Q: What does PBEsol on HSE06 geometries give for a gallium–gallium defect pair (Ga_Hf–Ga_Hf) in HfZrO4 (space group Pc, No. 7) (polar orthorhombic phase, Hf and Zr in alternate (001) planes, charge -1, spin 1/2, about C1 symmetry, nucleus: Hf with 7 O at 2.04 to 2.31 Å, 3.6 Å from the atom with the most spin) (remark: this charge is never the stable one; the isotropic part lacks core polarization)?
A: The ¹⁷⁷Hf isotropic hyperfine parameter a_iso is -9.16 MHz and the axial part (A∥ − A_iso)/2 of the ¹⁷⁷Hf hyperfine tensor is 0.59 MHz.

Task: estimate the r2SCAN on HSE06 geometries result for a hafnium–vacancy defect pair (Hf_In–Vac_In) in bixbyite In2O3 (space group Ia-3, No. 206) (charge -1, spin 1/2, on the In site with 6 O at a mean 2.18 Å and the In site with 6 O at a mean 2.19 Å, about C1 symmetry, nucleus: Hf with 6 O at 1.97 to 2.24 Å, part of the defect, 5.39 Å from the atom with the most spin) (remark: this charge is never the stable one; the isotropic part lacks core polarization).
Answer: ¹⁷⁷Hf isotropic hyperfine parameter a_iso -0.12 MHz and axial part (A∥ − A_iso)/2 of the ¹⁷⁷Hf hyperfine tensor 0.02 MHz

Task: estimate the PBEsol on HSE06 geometries result for a niobium–yttrium defect pair (Nb_Hf–Y_Hf) in baddeleyite-type HfO2 (charge +1, spin 1/2, about C1 symmetry, nucleus: Hf with 7 O at 2.03 to 2.29 Å, 2.14 Å from the atom with the most spin) (remark: the isotropic part lacks core polarization).
Answer: ¹⁷⁷Hf isotropic hyperfine parameter a_iso -12.3 MHz and axial part (A∥ − A_iso)/2 of the ¹⁷⁷Hf hyperfine tensor -0.41 MHz

Q: What does r2SCAN on HSE06 geometries give for a carbon–hafnium defect pair (C_Al–Hf_Al) in alpha-Al2O3 (space group R-3c, No. 167) (charge +1, spin 1/2, about C3 symmetry, nucleus: Hf with 6 O at 1.99 to 2.08 Å, part of the defect, 3.09 Å from the atom with the most spin) (remark: this charge is never the stable one; the isotropic part lacks core polarization)?
A: The ¹⁷⁷Hf isotropic hyperfine parameter a_iso is -7.02 MHz and the axial part (A∥ − A_iso)/2 of the ¹⁷⁷Hf hyperfine tensor is 0.03 MHz.

Q: What does DD-PBE0 on HSE06 geometries give for a hafnium–phosphorus defect pair (Hf_Si–P_Si) in quartz (SiO2) (space group P3221, No. 154) (charge 0, spin 1/2, about C1 symmetry, nucleus: Hf with 5 O at 1.91 to 2.82 Å, part of the defect, 3.17 Å from the atom with the most spin) (remark: this charge is never the stable one; the isotropic part lacks core polarization)?
A: The ¹⁷⁷Hf isotropic hyperfine parameter a_iso is 2.12 MHz and the axial part (A∥ − A_iso)/2 of the ¹⁷⁷Hf hyperfine tensor is 0.20 MHz.

Q: What does HSE06 give for Sn on Hf's site in HfSiO4 (space group I41/amd) (charge -1, spin 1/2, about D2d symmetry, nucleus: Hf with 8 O at 2.08 to 2.27 Å, 6.59 Å from the atom with the most spin, mean of 4 alike) (remark: this charge is never the stable one; the isotropic part lacks core polarization)?
A: The ¹⁷⁷Hf isotropic hyperfine parameter a_iso is 2.90 MHz and the axial part (A∥ − A_iso)/2 of the ¹⁷⁷Hf hyperfine tensor is 0.16 MHz.